Simulation summary

bilayer of WSSe (Se-W-S from the bottom) on WSSe (S-W-Se from the bottom) sliding from AbA BcB to AbA CaC stacking, compressed along the stacking direction at 8 GPa, stacking written bottom first, anions in caps | rev-vdW-DF2 (remark: not checked against measurements; sensitive to the choice of valence shells) | sliding barrier 60.59 meV per unit cell | sliding barrier per area 6.692 meV/Å² | peak interlayer shear stress 1795 MPa
hafnon (hafnium silicate), yttrium–silicon complex (Y<sub>Hf</sub>–Si<sub>Hf</sub>), charge -2, C1 symmetry, atom: the defect's Si, with 3 O as neighbours | RPBE at r2SCAN's lattice | single-atom (Einstein) wavenumber (stiffest axis, with all other atoms held) 431 cm-1
elementary step CH<sub>2</sub>CCHCHCHCHCC* → CCHCHCHCHCC* + CH<sub>2</sub>* over Al/Cu-terminated CuAl<sub>2</sub>(101) (θ phase) | optB88-vdW//rev-vdW-DF2 (remark: the same calculation in rev-vdW-DF2 missed its lab check; a much lower path may exist) | activation barrier from the adsorbed reactant 1.64 eV
the gas-phase dissociative electron attachment e⁻ + Si(SiMe3)F3 → Si(SiMe3)F2 + F⁻ | CCSD(T)//ωB97X-D3(BJ) (remark: not checked against measurements) | thermochemical threshold energy at 0 K 3.57 eV
SiHCl<sub>3</sub> on unpassivated, bare Pd(111), molecular adsorbate, areal density 0.95 nm⁻² | r2SCAN+rVV10 (remark: at best metastable, as a reacted form is lower in r2SCAN+rVV10) | deformation energy of the surface 0.01 eV | deformation energy of the adsorbate 0.00 eV | interaction energy of the deformed adsorbate and surface -0.86 eV | nonlocal dispersion term of the adsorption energy -0.49 eV | zero-point energy change on adsorption 0.01 eV | highest harmonic wavenumber of the adsorbate 2300 cm-1
the aqueous equilibrium [Ge(C3H2O4)2(H2O)2] ⇌ [Ge(C3H2O4)2(OH)(H2O)]⁻ + H⁺, ligand, in any protonation state: malonate | r2SCAN-D4/SMD//B3LYP-D4 with no outer waters and a literature proton hydration energy (remark: the same calculation in ωB97M-V/SMD missed its lab check; the method's mean absolute error on like measurements is 4.0 log units) | pKa at 25 °C -5.2
unsupported (001) nanosheet comprising 6 cationic layers of antipolar Pbca-Hf<sub>0.5</sub>Zr<sub>0.5</sub>O<sub>2</sub>, indexing basis (a, b, c) = (10.0, 5.2, 5.1) Å, interleaved Hf and Zr planes, ε<sub>∥</sub> = +1.5% (biaxial), both faces bare | r2SCAN+rVV10 (remark: not checked against measurements; it may have no barrier to the lower form; only metastable) | surface energy (mean of both faces, relative to the equally strained crystal) 2.1 J/m² | energy relative to the bulk monoclinic (P21/c) phase without strain 631.1 meV per cation | energy above the lowest structure found for this film 68 meV per cation | magnitude of the difference between its faces' vacuum levels 0.00 eV
wurtzite aluminum nitride, yttrium–silicon complex (Y<sub>Al</sub>–Si<sub>Al</sub>), charge +1, atom: Y with 5 N at 2.15 to 2.88 Å, part of the defect | HSE06 ΔSCF on r2SCAN geometries (remark: such values missed their lab check, which had only other elements) | core-level Y 3d binding-energy shift (relative to Y on Al's site at charge 0) 0.60 eV